| Crystal | Space group | Theory | Remark | Result | experimental value |
|---|---|---|---|---|---|
| Sn3Sb | Pmmm | PBEsol | doubtful | average Fermi velocity 9.287 10⁵ m/s | - |
| Cu3Au-type VPt3 | - | PBE | - | density of states within about 0.2 eV of the Fermi energy 1.133 states/eV per atom; spin polarisation of the electronic states near the Fermi level 72.49 %; largest local magnetic moment (spin contribution) 1.442 Bohr magnetons | VPt3 (phase not stated): ordered moment 1 μB (for V, 1.7 K, atomically ordered) |